DFT results

LAK on r²SCAN geometries run on amorphous InGaZnO4 (cooled at 270 K/ps), In atom (neighbours O at 2.11, 2.13, 2.16, 2.17, 2.30 and 2.35 Å; nearest metal Zn at 3.06 Å; 4.73 Å from the defect) at an O vacancy holding one H (charge 0; as H on metal; the missing O was bonded to 2 In and 1 Ga; nearest metals Ga at 1.7 Å, In at 2.3 Å, In at 3.3 Å, Ga at 3.5 Å and Zn at 3.7 Å) (remark: not checked against measurements; a learned potential made the glass; the isotropic part lacks core polarization; this form is never the stable one in HSE06) finished: a_iso(¹¹⁵In) = 62.3 MHz, ¹¹⁵In HFCC (smallest-magnitude principal component) = 60.1 MHz, ¹¹⁵In HFCC (intermediate-magnitude principal component) = 60.2 MHz, ¹¹⁵In hyperfine coupling tensor principal component (largest in magnitude) = 66.8 MHz
DFT-r2SCAN run on amorphous phase of In-Ga-Zn-O with 5:1:3 cation stoichiometry, In atom (neighbours O at 2.14, 2.15, 2.15, 2.15, 2.18 and 2.46 Å; nearest metal In at 3.23 Å; 3.75 Å from the defect) at interstitial H (charge 0; as H on metal; nearest metals Zn at 1.7 Å, In at 2.7 Å, In at 2.9 Å, Zn at 2.9 Å and In at 3.5 Å) (remark: a learned potential made the glass; the structure isn't a minimum in HSE06; this method's Ga and In couplings were 30 to 70% too small in two measured radicals; the isotropic part lacks core polarization; this form is never the stable one in HSE06) finished: a_iso(¹¹⁵In) = -21.5 MHz, ¹¹⁵In HFCC (smallest-magnitude principal component) = -21.1 MHz, ¹¹⁵In HFCC (intermediate-magnitude principal component) = -21.2 MHz, ¹¹⁵In hyperfine coupling tensor principal component (largest in magnitude) = -22.1 MHz
HSE06 on r²SCAN geometries run on amorphous phase of In-Ga-Zn-O with 2:1:1 cation stoichiometry, In atom (neighbours O at 2.07, 2.11, 2.15 and 2.22 Å; nearest metal In at 3.12 Å; 2.15 Å from the defect) with the most spin in its sphere at an O vacancy (charge +1; the missing O was bonded to 2 In and 2 Zn; nearest metals In at 2.1 Å, Zn at 2.2 Å, In at 2.3 Å, Zn at 2.5 Å and Zn at 3.5 Å) (remark: not checked against measurements; a learned potential made the glass; it may ionize in a larger cell; this method's Ga and In couplings were 30 to 70% too small in two measured radicals; the isotropic part lacks core polarization; this form is never the stable one in HSE06) finished: a_iso(¹¹⁵In) = 1819 MHz, ¹¹⁵In HFCC (smallest-magnitude principal component) = 1771 MHz, ¹¹⁵In HFCC (intermediate-magnitude principal component) = 1773 MHz, ¹¹⁵In hyperfine coupling tensor principal component (largest in magnitude) = 1912 MHz
LAK on r²SCAN geometries run on amorphous phase of In-Ga-Zn-O with 2:1:3 cation stoichiometry, In atom (neighbours O at 2.06, 2.07, 2.08, 2.18 and 2.28 Å; nearest metal Ga at 3.27 Å; 4.31 Å from the defect) at an O vacancy (charge +1; the missing O was bonded to 2 In and 2 Zn; nearest metals Zn at 2.0 Å, In at 2.1 Å, In at 2.4 Å, Zn at 2.8 Å and In at 3.4 Å) (remark: not checked against measurements; a learned potential made the glass; it may ionize in a larger cell; the isotropic part lacks core polarization; this form is never the stable one in HSE06) finished: a_iso(¹¹⁵In) = 89.0 MHz, ¹¹⁵In HFCC (smallest-magnitude principal component) = 88.0 MHz, ¹¹⁵In HFCC (intermediate-magnitude principal component) = 89.0 MHz, ¹¹⁵In hyperfine coupling tensor principal component (largest in magnitude) = 90.0 MHz
DFT-r2SCAN run on amorphous phase of In-Ga-Zn-O with 1:2:1 cation stoichiometry, In atom (neighbours O at 2.06, 2.09, 2.10, 2.13, 2.30 and 2.62 Å; nearest metal Ga at 2.95 Å; 4.78 Å from the defect) at an O vacancy (charge +1; the missing O was bonded to 1 In, 2 Ga and 1 Zn; nearest metals Ga at 1.8 Å, In at 1.9 Å, Ga at 2.1 Å, Zn at 2.5 Å and Zn at 3.5 Å) (remark: not checked against measurements; a learned potential made the glass; this method's Ga and In couplings were 30 to 70% too small in two measured radicals; the isotropic part lacks core polarization; this form is never the stable one in HSE06) finished: a_iso(¹¹⁵In) = 29.1 MHz, ¹¹⁵In HFCC (smallest-magnitude principal component) = 27.9 MHz, ¹¹⁵In HFCC (intermediate-magnitude principal component) = 27.9 MHz, ¹¹⁵In hyperfine coupling tensor principal component (largest in magnitude) = 31.6 MHz
HSE06 on r²SCAN geometries run on amorphous phase of In-Ga-Zn-O with 4:1:1 cation stoichiometry, In atom (neighbours O at 2.12, 2.14, 2.18, 2.19, 2.20 and 2.28 Å; nearest metal In at 3.13 Å; 2.72 Å from the defect) at interstitial H (charge 0; as H on metal; nearest metals Zn at 1.7 Å, In at 2.7 Å, In at 2.7 Å, In at 2.8 Å and In at 3.0 Å) (remark: a learned potential made the glass; this method's Ga and In couplings were 30 to 70% too small in two measured radicals; the isotropic part lacks core polarization; this form is never the stable one in HSE06) finished: a_iso(¹¹⁵In) = -69.0 MHz, ¹¹⁵In HFCC (smallest-magnitude principal component) = -66.8 MHz, ¹¹⁵In HFCC (intermediate-magnitude principal component) = -68.4 MHz, ¹¹⁵In hyperfine coupling tensor principal component (largest in magnitude) = -71.9 MHz
LAK on r²SCAN geometries run on amorphous phase of In-Ga-Zn-O with 2:3:1 cation stoichiometry, In atom (neighbours O at 2.04, 2.04, 2.05 and 2.07 Å; nearest metal Zn at 3.21 Å; 3.02 Å from the defect) at an O vacancy (charge +1; the missing O was bonded to 2 In and 1 Ga; nearest metals In at 2.3 Å, In at 2.4 Å, Ga at 2.9 Å, In at 3.0 Å and Zn at 3.4 Å) (remark: not checked against measurements; a learned potential made the glass; it may ionize in a larger cell; the isotropic part lacks core polarization; this form is never the stable one in HSE06) finished: a_iso(¹¹⁵In) = 143 MHz, ¹¹⁵In HFCC (smallest-magnitude principal component) = 141 MHz, ¹¹⁵In HFCC (intermediate-magnitude principal component) = 142 MHz, ¹¹⁵In hyperfine coupling tensor principal component (largest in magnitude) = 145 MHz
LAK on r²SCAN geometries run on amorphous In-Ga-Zn oxide (In:Ga:Zn = 1:1:2), In atom (neighbours O at 2.10, 2.19, 2.21 and 2.24 Å; nearest metal Zn at 3.06 Å; 2.08 Å from the defect) with the most spin in its sphere at an O vacancy (charge +1; the missing O was bonded to 2 In and 1 Ga; nearest metals In at 2.1 Å, Ga at 2.5 Å, In at 2.6 Å, Zn at 3.1 Å and In at 4.0 Å) (remark: not checked against measurements; a learned potential made the glass; the isotropic part lacks core polarization; this form is never the stable one in HSE06) finished: a_iso(¹¹⁵In) = 4888 MHz, ¹¹⁵In HFCC (smallest-magnitude principal component) = 4800 MHz, ¹¹⁵In HFCC (intermediate-magnitude principal component) = 4816 MHz, ¹¹⁵In hyperfine coupling tensor principal component (largest in magnitude) = 5047 MHz
DFT-r2SCAN run on amorphous oxide of In and Ga in the atomic ratio 1:1, In atom (neighbours O at 2.07, 2.14, 2.19, 2.23, 2.25 and 2.51 Å; nearest metal Ga at 2.98 Å; 4.07 Å from the defect) at an O vacancy (charge +1; the missing O was bonded to 1 In and 2 Ga; nearest metals Ga at 1.7 Å, Ga at 2.0 Å, In at 2.3 Å, In at 3.5 Å and In at 3.5 Å) (remark: not checked against measurements; a learned potential made the glass; this method's Ga and In couplings were 30 to 70% too small in two measured radicals; the isotropic part lacks core polarization; this form is never the stable one in HSE06) finished: a_iso(¹¹⁵In) = 122 MHz, ¹¹⁵In HFCC (smallest-magnitude principal component) = 119 MHz, ¹¹⁵In HFCC (intermediate-magnitude principal component) = 119 MHz, ¹¹⁵In hyperfine coupling tensor principal component (largest in magnitude) = 129 MHz
DFT-r2SCAN run on amorphous oxide of In and Zn in the atomic ratio 1:1, In atom (neighbours O at 2.12, 2.12, 2.16, 2.17 and 2.19 Å; nearest metal Zn at 2.99 Å; 4.8 Å from the defect) at an O vacancy (charge +1; the missing O was bonded to 3 In and 1 Zn; nearest metals Zn at 1.8 Å, In at 2.1 Å, In at 2.1 Å, In at 2.9 Å and In at 3.1 Å) (remark: not checked against measurements; a learned potential made the glass; it may ionize in a larger cell; this method's Ga and In couplings were 30 to 70% too small in two measured radicals; the isotropic part lacks core polarization; this form is never the stable one in HSE06) finished: a_iso(¹¹⁵In) = 76.9 MHz, ¹¹⁵In HFCC (smallest-magnitude principal component) = 75.7 MHz, ¹¹⁵In HFCC (intermediate-magnitude principal component) = 76.0 MHz, ¹¹⁵In hyperfine coupling tensor principal component (largest in magnitude) = 79.0 MHz
HSE06 on r²SCAN geometries run on amorphous oxide of In and Zn in the atomic ratio 2:1, In atom (neighbours O at 2.04, 2.12, 2.18, 2.25, 2.26 and 2.60 Å; nearest metal In at 3.14 Å; 5.74 Å from the defect) at an O vacancy (charge +1; the missing O was bonded to 1 In and 3 Zn; nearest metals Zn at 1.9 Å, Zn at 2.4 Å, In at 2.4 Å, Zn at 2.5 Å and In at 3.3 Å) (remark: not checked against measurements; a learned potential made the glass; this method's Ga and In couplings were 30 to 70% too small in two measured radicals; the isotropic part lacks core polarization; this form is never the stable one in HSE06) finished: a_iso(¹¹⁵In) = 52.9 MHz, ¹¹⁵In HFCC (smallest-magnitude principal component) = 50.8 MHz, ¹¹⁵In HFCC (intermediate-magnitude principal component) = 51.0 MHz, ¹¹⁵In hyperfine coupling tensor principal component (largest in magnitude) = 57.0 MHz
DFT-r2SCAN run on amorphous phase of In-Ga-Zn-O with 2:1:2 cation stoichiometry, In atom (neighbours O at 2.08, 2.13, 2.15, 2.18, 2.21 and 2.44 Å; nearest metal Zn at 3.09 Å; 4.77 Å from the defect) at an O vacancy (charge +1; the missing O was bonded to 3 In; nearest metals In at 2.1 Å, In at 2.2 Å, In at 2.6 Å, In at 3.3 Å and Zn at 3.5 Å) (remark: not checked against measurements; a learned potential made the glass; this method's Ga and In couplings were 30 to 70% too small in two measured radicals; the isotropic part lacks core polarization; this form is never the stable one in HSE06) finished: a_iso(¹¹⁵In) = 54.5 MHz, ¹¹⁵In HFCC (smallest-magnitude principal component) = 53.2 MHz, ¹¹⁵In HFCC (intermediate-magnitude principal component) = 53.3 MHz, ¹¹⁵In hyperfine coupling tensor principal component (largest in magnitude) = 56.9 MHz